| Compound | System | Functional | Remark | Result |
|---|---|---|---|---|
| single water molecule incorporated molecularly or as two hydroxyl groups in amorphous indium gallium zinc oxide (In:Ga:Zn = 1:4:1) | n-type conditions (EF at the CBM), referenced to water vapour | DD-PBE0 | a learned potential made the glass; not checked against measurements, and a related check on crystals missed; without dispersion | spread (standard deviation) of the formation energy across near-void sites, charge state 0, dissociated into two hydroxyls 0.37 eV; spread (standard deviation) of the formation energy across near-void sites, charge state 0, as a whole molecule 0.23 eV |
| N2_i molecule in a-In-Ga-Zn-O at an In:Ga:Zn atomic ratio of 1:1:4 | EF = EC, N2 gas reference | DD-PBE0 | a learned potential made the glass; not checked against measurements; without dispersion | site-to-site spread (1σ) in formation energy next to voids for charge state 0 0.30 eV |
| one added water molecule (whole or as two hydroxyls) in amorphous Ga2O3 | Fermi level at the conduction band minimum, against water vapour | DD-PBE0 | a learned potential made the glass; not checked against measurements, and a related check on crystals missed; without dispersion | spread (standard deviation) of the formation energy across near-void sites, charge state 0, dissociated into two hydroxyls 0.51 eV; spread (standard deviation) of the formation energy across near-void sites, charge state 0, as a whole molecule 0.44 eV |